First-principles data

Within vdW-DF-C09, GaAlIn4N6 (Pm) (remark: doubtful: it includes the strain energy of another functional's geometry) is found to have a ΔE_mix vs. Pm In2GaN3 and Pm In2AlN3 of 1.044 meV per atom.